First-principles data

With r²SCAN (VASP, relaxed), we obtain for sample 15 of silicon contacted by amorphous Ti0.50Si0.50 with the Si atom at site 4 of plane 2 (adjacent to 1 Ti and 4 Si) replaced by Sb an impurity segregation energy from the bulk of -0.646 eV, a ΔΦ_Bn of -0.231 eV and a volume change on adding the dopant of 9.77 Å³.
Calculations on wide model 7 of the a-Ti0.50Si0.50/Si interface with S_Si in plane 4 (site 8, 4 Si in the first shell) with r²SCAN (VASP, relaxed) yield an impurity segregation energy from the bulk of -0.719 eV, a ΔΦ_Bn of -0.436 eV and a volume change on adding the dopant of 1.15 Å³.
Calculations on Sb_i in the a-Ti0.50(Si,Ge)0.50 layer of a contact to Si0.5Ge0.5 (site 1, coordination 3 Ti + 4 Ge + 4 Si, sample 21) with r²SCAN (VASP, relaxed) yield an impurity segregation energy from the bulk of -0.557 eV, a ΔΦ_Bn of 0.0499 eV and a volume change on adding the dopant of 12.4 Å³.
Calculations on As for Si in plane 2 (site 1, with 4 Si as neighbours) at a contact of amorphous Ti0.50Si0.50 on Si, sample 14 with r²SCAN (VASP, relaxed, k points: 4) yield an impurity segregation energy from the bulk of -0.631 eV, a ΔΦ_Bn of -0.0994 eV and a volume change on adding the dopant of 0.202 Å³.
With r²SCAN (VASP, relaxed), we obtain for the selenium atom replacing silicon at site 6 of layer 1, next to 3 Ti and 3 Si atoms, in wide sample 2 of an amorphous Ti0.50(Si,Ge)0.50 contact to Si0.5Ge0.5 an impurity segregation energy from the bulk of -2.35 eV, a ΔΦ_Bn of -0.0219 eV and a volume change on adding the dopant of 13.4 Å³.
Calculations on the S-on-Ge substitutional defect in the amorphous Ti0.62(Si,Ge)0.38 overlayer on Si0.5Ge0.5 (contact sample 4, site 6, neighbouring atoms: 7 Ti and 2 Si) with HSE06+SOC yield an impurity segregation energy from the bulk of -2.95 eV and a ΔΦ_Bn of -0.0282 eV.
Calculations on the Sn_Si defect at film site 12 of Si/a-Ti0.62Si0.38 interface sample 2 (coordination environment: 7 Ti, 1 Si) with PET-MAD (a learned potential, unrelaxed) yield an impurity segregation energy from the bulk of -0.187 eV.
With PET-MAD (a learned potential, unrelaxed), we obtain for B_Si at the a-Ti0.50(Si,Ge)0.50/Si0.5Ge0.5 contact (sample 12, plane 2, site 2, neighbours: 2 Ge, 2 Si) an impurity segregation energy from the bulk of 0.289 eV.
Calculations on the gallium impurity occupying silicon site 1 in plane 3, surrounded by 4 Si, at an amorphous Ti0.50Si0.50 contact on silicon (sample 11) with r²SCAN (VASP, relaxed, k points: 4) yield an impurity segregation energy from the bulk of -0.649 eV, a ΔΦ_Bn of 0.192 eV and a volume change on adding the dopant of 0.226 Å³.
Calculations on sample 7 of silicon contacted by amorphous Ti0.50Si0.50 with the Si atom at site 4 of plane 2 (adjacent to 1 Ti and 4 Si) replaced by In with r²SCAN (VASP, relaxed, spin orbit: False) yield an impurity segregation energy from the bulk of -1.85 eV, a ΔΦ_Bn of 0.131 eV and a volume change on adding the dopant of 2.43 Å³.
With HSE06+SOC, we obtain for the B_Si defect at film site 2 of Si/a-Ti0.50Si0.50 interface sample 14 (coordination environment: 4 Ti, 2 Si) an impurity segregation energy from the bulk of -1.27 eV and a ΔΦ_Bn of 0.000182 eV.
Calculations on As_Si at the a-Ti0.50(Si,Ge)0.50/Si0.5Ge0.5 contact (sample 2, plane 5, site 1, neighbours: 2 Ge, 2 Si) with r²SCAN (VASP, relaxed) yield an impurity segregation energy from the bulk of -0.247 eV, a ΔΦ_Bn of -0.641 eV and a volume change on adding the dopant of 4.17 Å³.
With r²SCAN (VASP, relaxed), we obtain for Ga substituting for Si in the film (site 1, 1 Ge and 3 Si neighbors) of the amorphous Ti0.50(Si,Ge)0.50/Si0.5Ge0.5 contact (sample 7) an impurity segregation energy from the bulk of -0.138 eV, a ΔΦ_Bn of 0.367 eV and a volume change on adding the dopant of -0.601 Å³.
With r²SCAN (VASP, relaxed), we obtain for sample 1 of germanium contacted by amorphous Ti0.50Ge0.50 with the Ge atom at site 1 of plane 1 (adjacent to 1 Ti and 4 Ge) replaced by Ga an impurity segregation energy from the bulk of -0.168 eV, a ΔΦ_Bn of 0.0983 eV and a volume change on adding the dopant of -2.11 Å³.
With r²SCAN (our DFT code, unrelaxed), we obtain for P_Si at the a-Ti0.50(Si,Ge)0.50/Si0.5Ge0.5 contact (sample 2, plane 4, site 1, neighbours: 1 Ge, 3 Si) an impurity segregation energy from the bulk of -0.171 eV and a ΔΦ_Bn of -0.438 eV.
Calculations on the P_Si defect at film site 4 of Si/a-Ti0.50Si0.50 interface sample 23 (coordination environment: 8 Ti, 1 Si) with r²SCAN (VASP, relaxed) yield an impurity segregation energy from the bulk of -1.50 eV, a ΔΦ_Bn of -0.0239 eV and a volume change on adding the dopant of -1.48 Å³.
Calculations on Al for Si in plane 5 (site 3, with 4 Si as neighbours) at a contact of amorphous Ti0.50Si0.50 on Si, wide sample 3 with r²SCAN (VASP, unrelaxed) yield an impurity segregation energy from the bulk of -0.71 eV and a ΔΦ_Bn of 0.407 eV.
With PET-MAD (a learned potential, unrelaxed), we obtain for Se in a void of the film (site 1, with 2 Ti and 5 Si as neighbours) at a contact of amorphous Ti0.50Si0.50 on Si, wide sample 2 an impurity segregation energy from the bulk of -1.11 eV.